First-principles data

- AlN3SiSr in P21, no. 4: a fit to the RPA's screening (on r2SCAN's bands) range-separation parameter of the model dielectric function 1.41 Å⁻¹